Calculated properties

According to DFT (r2SCAN), Rb2ZrBr3Cl3 in Fmm2 (remark: doubtful: the cell and its end members may not have kept one structure) has an energy relative to the composition-weighted average of Rb2ZrBr6 and Rb2ZrCl6 in their Fm-3m forms of 3.232 meV/atom.